Calculated properties

Compound, Space group, Functional, Remark, Result
MgHgTe2, P3m1, rev-vdW-DF2, doubtful: the gap is so narrow that the bands may be inverted, harmonic mean of the directional hole effective masses 0.087 m0
MgZn3STe3, Pmm2, PBEsol, doubtful, harmonic mean of the directional hole effective masses 0.389 m0
NaLu2NbO6, R3, PBEsol, doubtful, harmonic mean of the directional hole effective masses 4.439 m0
Pb2AlNbO6, P4/mmm, r²SCAN, -, harmonic mean of the directional hole effective masses 0.484 m0
La2FeAlO6, I4/m, r²SCAN, not the ground state, harmonic mean of the directional hole effective masses 1.542 m0; maximum local spin moment 4.037 Bohr magnetons
Al2B2P3Sb, R3m, mTASK, -, harmonic mean of the directional hole effective masses 0.271 m0
InGaBP3, P3m1, r²SCAN, -, harmonic mean of the directional hole effective masses 0.232 m0
YAl2GaN4, Pm, r²SCAN, -, harmonic mean of the directional hole effective masses 2.307 m0
SrCa2N2, P-3m1, r2SCAN+SOC, -, harmonic mean of the directional hole effective masses 1.475 m0
TaNb3Co4Si4, P-43m, PBEsol, -, harmonic mean of the directional hole effective masses 0.570 m0; GH 115.8 GPa; Hill-averaged Young's modulus 293.8 GPa; highest Γ-point phonon frequency of the simulation cell 380.8 cm⁻¹; NbCoSi–TaCoSi mixing energy (F-43m endmembers as reference) -0.240 meV/atom; Poisson's ratio (Voigt–Reuss–Hill average) 0.268
CaLu2O4, Cmcm, PBEsol, -, harmonic mean of the directional hole effective masses 1.302 m0; GH 66.70 GPa; Hill-averaged Young's modulus 172.6 GPa; Poisson's ratio (Voigt–Reuss–Hill average) 0.293; polycrystalline longitudinal sound velocity 5.276 km s⁻¹
Pb2SnS2Se, P3m1, r²SCAN, doubtful, harmonic mean of the directional hole effective masses 0.104 m0
KIrS2, P-3m1, optB88-vdW, -, harmonic mean of the directional hole effective masses 0.955 m0; GH 41.55 GPa; Hill-averaged Young's modulus 105.8 GPa; C11 151.0 GPa; C12 57.52 GPa
K2MgGeSe2S2, C2, PBEsol, doubtful, harmonic mean of the directional hole effective masses 1.278 m0
B5P3AsSb, R3m, r2SCAN+D4+SOC, doubtful: the gap is so narrow that the bands may be inverted, harmonic mean of the directional hole effective masses 0.336 m0
La4Si3GeO14, Pm, r²SCAN, -, harmonic mean of the directional hole effective masses 2.082 m0